Computed values

Crystal  Symmetry  System  observed  Theory  Remark  WF [eV]
TaS2  -  two-dimensional (2D) nanosheet  -  WC  -  5.97
TaS  P-6m2  (11-20) surface, 8.2 Å film  -  PBE  -  3.97
NbGaS2Se2  Pm  two-dimensional (2D) nanosheet, 1L  -  HSE06  doubtful  5.56
pyrite-type PtSb2  Pa-3  (001) surface, 9.7 Å film  -  r²SCAN  -  4.75
cubic ZrN  -  (110) facet, film thickness 6.5 Å  ZrN (Fm-3m): work function = 3.9 eV  PBEsol  -  3.06
BiIn  P4/nmm  (100) facet, film thickness 12.2 Å  -  PBEsol  -  4.11
TaWGe2Si2  -  (100) film, about 8 Å thick (on the ordered crystal's own axes), with Sn for the outermost Ge  -  PBEsol  -  4.59
Sr2N  R-3m  (11-20) facet, film thickness 9.5 Å  -  PBEsol  -  2.26
Y2BNBr2  -  P substituting for N in a sheet, 1 in 4  -  vdW-DF-cx  doubtful  4.43
MoHfN2  P-6m2  (11-20) facet, film thickness 5.4 Å  -  r²SCAN  -  3.49
Fe4SeS3  -  sheet  -  PBE  doubtful  4.60
IrTiO4  Cmmm  (100) facet, film thickness 6.4 Å  -  PBE  -  5.60
NbTiC  P3m1  (11-20) facet, film thickness 7.6 Å  -  PBEsol  -  3.34
NbMoSe4  Cm  sheet, 2 layers  -  PBE  -  5.48
CsCl-type PdLi  -  (110) facet, film thickness 4.2 Å  -  PBE  -  3.84
CdLi3  Fm-3m  (110) facet, film thickness 9.3 Å  -  PBE  -  3.29
Co  -  (0001) thin film, ≈12 Å thick, Co → Pd substitution at the outermost Co sites  -  PBE  -  4.98
corundum V2O3  R-3c  (0001) surface, 9.5 Å film  V2O3 (R-3c): work function = 4.9 eV (average for clean surface)  PBEsol  -  3.30
BaLu2Zr  P-6m2  (11-20) surface, 5.2 Å film  -  PBEsol  -  2.60
CsCl-type TiRu  -  (110) facet, film thickness 4.4 Å  -  PBEsol  -  4.49
PtSeTe  P-3m1  (11-20) surface, 5.9 Å film  -  PBE  -  5.16
W3MoSTe7  Pm  sheet, 1 layer  -  PBE+D3(BJ)  doubtful  4.39
NiPdGeSi  Pmc2_1  (010) facet, film thickness 17.7 Å  -  LDA  -  4.63
Ni3Mn  -  (111) thin film, ≈8 Å thick, Ni → Pd substitution at the outermost Ni sites  -  PBEsol  -  5.20
FeNi  Pmmn  (100) facet, film thickness 6.3 Å  -  r²SCAN  -  4.04
ε-Cu3Sb  -  (100) facet, film thickness 4.3 Å  -  PW91  -  4.16
TaLaSr2As4  C2/m  (100) facet, film thickness 21.4 Å  -  revPBE  -  1.63
C  -  two-dimensional (2D) nanosheet  -  r²SCAN  -  4.26
orthorhombic PdSi  -  (100) facet, film thickness 11.1 Å  -  PBE  -  4.81
VWN2  Imm2  (100) surface, 9.8 Å film  -  PBEsol  -  4.48
PtLi  -  (11-20) thin film, roughly 8 angstroms thick  -  HSE06  doubtful: this k-mesh is coarse for a metal  3.98
Nb  -  (110) thin film, ≈12 Å thick, Nb → Ta substitution at the outermost Nb sites  -  PBEsol  -  4.82